First-principles data

| Formula | System | Functional | Remark | Quadrupole coupling C_Q of ¹⁷O [MHz] | Field-gradient asymmetry η |
|---|---|---|---|---|---|
| a-InGaZnO4 at a low density of 4.75 g/cm³ | O atom (bonded to 1 In and 2 Ga at 1.84 to 2.11 Å) (the higher in coupling of 2 such), defect-free, melt-quenched sample 5 | DFT (r2SCAN) | such values missed their lab check; a learned potential made the glass | 5.39 | 0.41 |